Calculated properties

Within DFT (r2SCAN), the (10-14) face of Al₂SrSb₂O₇ (space group R32) is found to have a surface energy γ of 0.94 J m⁻². The (111) surface of SrRhSi2 (space group P21/m) was studied in DFT (r2SCAN), where its surface energy γ equals 1.00 J m⁻². Within DFT (r2SCAN), the (011) face of OsTi₇Al₁₆O₄₀ (space group Fmm2) is found to have a surface energy γ of 1.07 J m⁻². The (110) face of VTa₉O₂₅ (space group I-4) was studied in DFT (r2SCAN), where its surface energy γ equals 1.13 J m⁻². The (110) face of SnPbS₂ (space group Pmc2₁) was studied in r²SCAN+rVV10, where its surface energy γ equals 0.40 J m⁻². Within DFT (r2SCAN), the (01-12) surface of Fe8Ga (space group R-3) is found to have a surface energy γ of 2.39 J m⁻². The (10-1) face of zabuyelite (Li₂CO₃) (space group C2/c) was studied in r²SCAN+rVV10, where its surface energy γ equals 0.50 J m⁻². The (100) face of RhGeTe₄ (space group C2/m) was studied in r²SCAN+rVV10, where its surface energy γ equals 0.26 J m⁻². The (102) face of AlInO₂ (space group Pbca) was studied in DFT (r2SCAN) (remark: perhaps lowered by a distortion), where its surface energy γ equals 0.74 J m⁻². The (-111) surface of Mn3Fe (space group P1) was studied in DFT (r2SCAN), where its surface energy γ equals 1.88 J m⁻². The (101) face of CoCa₂Si₂O₇ (space group P-42₁m) was studied in DFT (r2SCAN), where its surface energy γ equals 0.88 J m⁻². The (120) face of Ga₈Cu₇NaO₁₆ (space group C2/m) was studied in DFT (r2SCAN), where its surface energy γ equals 0.79 J m⁻². The (110) surface of Hg2BeTe3 (space group Cmc21) was studied in r²SCAN+rVV10, where its surface energy γ equals 0.30 J m⁻². The (21-30) face of Sn₃Zr₅N (space group P6₃/mcm) was studied in DFT (r2SCAN), where its surface energy γ equals 1.56 J m⁻². The (110) face of MgLi₂SiSe₄ (space group Pmn2₁) was studied in DFT (r2SCAN), where its surface energy γ equals 0.31 J m⁻². Within DFT (r2SCAN), the (105) face of Pt₄Ni₃ (space group I4/mmm) is found to have a surface energy γ of 1.92 J m⁻².